| Crystal | Case | Method | Remark | Minimum Ru–O bond length [Å] | Length of the longest ruthenium–oxygen bond [Å] | Height along the surface normal, measured from the adsorbate-free slab's topmost heavy atom [Å] |
|---|---|---|---|---|---|---|
| Si(110), with one H on each top Si atom | Ru atom (bonded to 4 O) of intact adsorbed RuO4, coverage 0.80 per nm² | r²SCAN+rVV10 | at best metastable, as a reacted form is lower; a bond of the surface opens | 1.67 | 1.90 | 3.0 |